Calculations on SrCa3Pt2Pd in R-3m, no. 166 (R-3m-type order, 50% pairs of dissimilar atoms) with HSE06 hybrid DFT (remark: doubtful: it includes the strain energy of another functional's geometry) yield an energy relative to the R3m ordering with 50% unlike pairs of 0.262 meV per atom.